Simulation summary

* Sc2SbS(11-20) surface [R3m], thickness t = 3.7 Å: HSEsol (remark: doubtful: it includes the strain energy of another functional's geometry) surface formation energy 0.9 J/m2
* TiSnSe2Te2 [P2/m], 2D slab, layer count 2: HSE06+D3(BJ) (remark: doubtful: the k-mesh, or the interpolation on it, may be too coarse) mean density of states in a window of roughly ±0.2 eV centred on EF 0.189 states/eV per atom
* Li2CoGeS4 [Pc], Fe_Co center, sublattice concentration 1/4: r2SCAN meta-GGA theoretical largest energy gap near the Fermi level 0.711 eV, theoretical HOMO-LUMO gap 0.711 eV
* Ga2AlAs3 [R3], V_As^{0} center (site 2 of 4), relative to the pure elements, supercell of 48 atoms: DFT-LDA (remark: doubtful: it includes the strain energy of another functional's geometry) defect formation enthalpy ΔHf 3.7 eV
* ScNi2Sb [Fm-3m]: r2SCAN meta-GGA theoretical bandgap 0.0 eV
* V3Mo(100) surface [Immm], thickness t = 9.0 Å: HSE06 hybrid DFT work function Φ 3.7 eV
* Mn2FePdNi8 [Amm2], Fe_Ni^{0} center (site 5 of 5), relative to the pure elements, supercell of 24 atoms: DFT (PBEsol) defect formation enthalpy ΔHf 0.4 eV
* FeAl [Imma], neutral Al vacancy, 36-atom cell, Fe-rich: SevenNet-l3i5 (machine-learned potential) defect formation enthalpy ΔHf 1.4 eV
* Ge6SiC(010) surface [Cm], thickness t = 9.4 Å: HSE06 hybrid DFT (remark: doubtful: it includes the strain energy of another functional's geometry) surface formation energy 0.8 J/m2
* Fe11Si5 [Pm-3m], Mo_Fe center (next to 3 Fe and 5 Si), sublattice concentration 1/22: r2SCAN meta-GGA (remark: doubtful) substitution energy 0.5 eV
* Rh8Cu [I4/mmm]: BLYP (remark: doubtful: it includes the strain energy of another functional's geometry) ΔHf 0.1 eV per atom
* SnSe5 [C2/m], 2D slab, layer count 4: rVV10 cleavage energy Ecl 0.4 J/m2
* Ta2RuN3(10-10) surface [P-62m], thickness t = 17.7 Å: HSE12 (remark: doubtful: it includes the strain energy of another functional's geometry) surface formation energy 3.4 J/m2
* Y3RhZn2 [P4/mmm], V_Y^{0} center (8-fold site), 24-atom supercell: MS1 mean density of states in a window of roughly ±0.4 eV centred on EF 0.679 states/eV per atom
* MnAlTe4 [P2/m]: LDA (VWN) magnetization M 0.5 μB per atom
* MoP2 [Cmc2_1], Li_Mo center, sublattice concentration 1/12: HSE06 hybrid DFT substitution energy 2.6 eV
* Zn3AsCl3 [Pm], Ge_As center, sublattice concentration 1/4: HSE06 hybrid DFT (remark: doubtful: a hybrid seldom loses a moment, so this one has probably kept a false state from its start) theoretical largest energy gap near the Fermi level 0.957 eV, theoretical HOMO-LUMO gap 0.000 eV, M_tot per cell 0.000 Bohr magnetons, maximum atom-resolved spin moment 0.000 Bohr magnetons
* Ba5AuAg4 [P4/mmm], (110) surface, 8.5 Å film: HSE06 hybrid DFT (remark: doubtful: it includes the strain energy of another functional's geometry) surface formation energy 0.4 J/m2
* CaCdPb(10-10) surface [P-62m], thickness t = 20.0 Å: r2SCAN meta-GGA surface formation energy 0.8 J/m2
* triclinic IrTe2 [P-1]: PET-OMat-S (machine-learned potential) ΔHf -0.3 eV per atom
* CsRbNa2S2 [P4mm], Cd substituting for Na, 1 in 8: DFT-LDA (remark: doubtful: it includes the strain energy of another functional's geometry) substitution energy 2.0 eV
* ScNbGe(001) surface [I4/mmm], thickness t = 14.8 Å: HSE06 hybrid DFT (remark: doubtful: it includes the strain energy of another functional's geometry) surface formation energy 1.0 J/m2
* AgInSe2 [R-3m]: DFT (PBEsol) theoretical HOMO-LUMO gap 0.000 eV
* NbSn4S8Se2 [P-3m1], Bi_Sn center (next to 3 S and 3 Se), sublattice concentration 1/16: SG4 (remark: doubtful: it includes the strain energy of another functional's geometry) substitution energy 1.3 eV